Computed values

Sn3S5Se [P3m1, No. 156] was studied in r²SCAN+D3(BJ), where its calculated band-gap energy equals 0.3 eV.
Cd4MgS4Se [R3m] (+2.4% biaxial strain in the (11-20) plane, other dimensions held) was studied in DSH, where its calculated band-gap energy equals 2.2 eV.
K4GaBr5 [I4, No. 79] (+3% biaxial strain in the (001) plane, other dimensions held) was studied in MN12-SX, where its calculated band-gap energy equals 4.2 eV.
ScCu3 [P6_3/mmc, No. 194] (on the lattice of ScRh3) was studied in PBEsol, where its calculated band-gap energy equals 0.0 eV.
ScAgTe2 [P-3m1, No. 164] was studied in vdW-DF2, where its calculated band-gap energy equals 0.6 eV.
NaBa2CsCl6 [R3] was studied in LDA, where its calculated band-gap energy equals 4.7 eV.
Within HSE06, ZrVSe3Te [P3m1] is found to have a calculated band-gap energy of 0.0 eV.
KNa2TlBr2Cl2 [P2/m, No. 10] was studied in TASK, where its calculated band-gap energy equals 5.6 eV.
Within HSE06, Zr3TiO8 [P-43m, No. 215] (+0.8% biaxial strain in the (001) plane) is found to have a calculated band-gap energy of 5.1 eV.
Ag2CdGeSe2Te2 [C2, No. 5] (-0.5% uniaxial strain along [010]) was studied in HSE06, where its calculated band-gap energy equals 0.7 eV.
Within vdW-DF-C09, SnSi3 [P-3m1] (+3% uniaxial strain along [0001]) is found to have a calculated band-gap energy of 0.0 eV.
Zn4Te3Se [Amm2, No. 38] was studied in RS-DDH, where its calculated band-gap energy equals 1.9 eV.
Within HSEsol, PbSiGe2 [C2/m] is found to have a calculated band-gap energy of 0.0 eV.
When ZrSSe (P-3m1) is measured, the band gap is 1.46 eV (single crystal, n-type, approximate). ZrSSe [Pnma, No. 62] was studied in DD-RSH-CAM, where its calculated band-gap energy equals 1.5 eV.
Mg5TiSn2 [C222, No. 21] (on the lattice of Mg5TiAl2) was studied in HSE06, where its calculated band-gap energy equals 0.0 eV.
Within HISS, CdCu2SiSe4 [I-42m, No. 121] is found to have a calculated band-gap energy of 2.1 eV.